First-principles data

| Compound | Case | Method | Remark | Energy of the transition state less that on the clean surface, both relative to the gas [eV] |
|---|---|---|---|---|
| reaction Ni(CH2CHCH2)(Cp)* → Ni(CH2CHCH2)* + (Cp)* on Si-terminated NiSi2(111) precovered with 5.2 H per nm² | in-plane cell area 1.15 nm² | optB88-vdW//rev-vdW-DF2 | the same calculation in rev-vdW-DF2 missed its lab check on clean surfaces' barriers; DFT didn't follow the whole path; the clean surface's value is doubtful | 0.28 |
| CH₃CH₂OH* dissociation to CH₃CH₂O* + H* on Cl/Mo(110) with 8.9 Cl atoms/nm² | in-plane cell area 1.12 nm² | r2SCAN+rVV10//rev-vdW-DF2 | the same calculation in rev-vdW-DF2 missed its lab check on clean surfaces' barriers; it binds differently on the clean surface | 1.16 |
| reaction Ir(MeCp)(chd)* → Ir(chd)* + (MeCp)* on Ir(211) precovered with 5.5 H per nm² | 1.82 nm² cell, chd: 1,3-cyclohexadiene | r2SCAN+rVV10//rev-vdW-DF2 | the same calculation in rev-vdW-DF2 missed its lab check on clean surfaces' barriers; it binds differently on the clean surface | 0.64 |
| reaction Co(acac)2* → Co(acac)* + acac* on Si-terminated CoSi2(111) precovered with 4.7 I per nm² | 1.49 nm² cell, acac: acetylacetonate | r2SCAN+rVV10//rev-vdW-DF2 | the same calculation in rev-vdW-DF2 missed its lab check on clean surfaces' barriers; getting through the layer probably has a higher barrier; may be bound too weakly, as this method favours another spin; it binds differently on the clean surface; the top lies below the separated reactants or products | 0.59 |
| reaction SiH₃CH₃* → SiH₂CH₃* + H* on Ni-terminated δ-Ni₂Si(100) (axes b < a < c) precovered with 13.4 Si per nm² | in-plane cell area 1.05 nm² | rev-vdW-DF2 | this method missed its lab check on clean surfaces' barriers; the surface itself rearranges; it binds differently on the clean surface | 1.81 |
| the reaction Rh(Me-amd)(CO)2* → Rh(Me-amd)(CO)* + CO* on Rh(111) precovered with 10.2 Si per nm² | 1.57 nm² cell, Me-amd: N,N'-dimethylacetamidinate | optB88-vdW//rev-vdW-DF2 | the same calculation in rev-vdW-DF2 missed its lab check on clean surfaces' barriers; the barrier may be too high, as the path starts above the reactants' lowest state; it binds differently on the clean surface | 0.77 |
| Si₂Cl₆(ads) → 2 SiCl₃(ads) on NbSi₂(10-12) (Si-terminated) with a preadsorbed Si coverage of 3.9 nm⁻² | in-plane cell area 1.53 nm² | r2SCAN+rVV10//rev-vdW-DF2 | the same calculation in rev-vdW-DF2 missed its lab check on clean surfaces' barriers; the search may have missed a lower arrangement of the layer; the clean surface's value is doubtful; DFT didn't follow the whole path; it binds differently on the clean surface | 0.09 |
| surface reaction HCOOH(ads) → HCO(ads) + OH(ads) on CO-covered Ru(0001) (5.9 CO per nm²) | in-plane cell area 1.02 nm² | RPBE//rev-vdW-DF2 | - | 0.46 |
| the reaction Ru(CO)4* → Ru(CO)3* + CO* on Ru/Si-terminated CsCl-type RuSi(110) precovered with 3.1 N(CH3)2 per nm² | 0.97 nm² cell | rev-vdW-DF2 | this method missed its lab check on clean surfaces' barriers; the surface itself rearranges; the clean surface's value is doubtful | 0.50 |
| the reaction Ni(dmap)2* → Ni(CH3N(CH3)CHCH(CH3)O)(dmap)* + H* on Ni/Si-terminated NiSi(111) precovered with 3.9 CH3 per nm² | 1.54 nm² cell, dmap: 1-dimethylamino-2-propoxide | optB88-vdW//rev-vdW-DF2 | the same calculation in rev-vdW-DF2 missed its lab check on clean surfaces' barriers; the layer rearranges into a higher form than its reference, and a lower one may exist; the clean surface was searched harder than the layer | 1.94 |
| reaction Al(CH₃CH(CH₂)CH₃)3* → Al(CH₃CH(CH₂)CH₃)2* + CH₃CH(CH₂)CH₃* on Al/Sc-terminated Al₃Sc(111) precovered with 6.9 Cl per nm² | in-plane cell area 2.03 nm² | optB88-vdW//rev-vdW-DF2 | the same calculation in rev-vdW-DF2 missed its lab check on clean surfaces' barriers; the layer rearranges into a higher form than its reference, and a lower one may exist; it binds differently on the clean surface | 1.00 |
| the reaction SiH2Cl2* → SiH2Cl* + Cl* on Si-terminated PtSi(011) (axes b < a < c) precovered with 15.8 Si per nm² | 1.58 nm² cell | RPBE//rev-vdW-DF2 | the search may have missed a lower arrangement of the layer; it binds differently on the clean surface | 0.04 |
| the reaction Si2H6* → 2 SiH3* on Si-terminated Mo3Si(110) precovered with 8.9 Si per nm² | 1.35 nm² cell | rev-vdW-DF2 | this method missed its lab check on clean surfaces' barriers; it binds differently on the clean surface; the clean surface's value is doubtful | 1.92 |
| reaction Si2H6* → SiH3SiH2* + H* on Si-terminated IrSi(011) (axes b < a < c) precovered with 2.5 CH2CHCH2 per nm² | in-plane cell area 1.57 nm² | rev-vdW-DF2 | this method missed its lab check on clean surfaces' barriers; the saddle has no imaginary mode on a rigid slab; the saddle is mainly another motion than the bond's breaking; it binds differently on the clean surface | 0.05 |
| reaction Cu(Me-amd)* → Cu* + Me-amd* on Al-terminated θ-CuAl2(001) precovered with 16.4 H per nm² | 1.46 nm² cell, Me-amd: N,N'-dimethylacetamidinate | RPBE//rev-vdW-DF2 | the saddle has no imaginary mode on a rigid slab; the surface itself rearranges; the layer rearranges into a higher form than its reference, and a lower one may exist; the search may have missed a lower arrangement of the layer; may include a further rebuilding of the surface; the clean surface was searched harder than the layer | 0.61 |
| the reaction Ta(CH3)3Cl2* → Ta(CH3)3Cl* + Cl* on Al-terminated Al3Ta(110) precovered with 7.2 Cl per nm² | 1.4 nm² cell | r2SCAN+rVV10//rev-vdW-DF2 | the same calculation in rev-vdW-DF2 missed its lab check on clean surfaces' barriers; the layer has a lower arrangement that the search missed; the barrier may be far too high, as the path may not begin at the reactant's lowest pose; the surface itself rearranges; counts from the reactant's rearranged layer; may include a further rebuilding of the surface; only an estimate, as no saddle converged; it binds differently on the clean surface | 1.28 |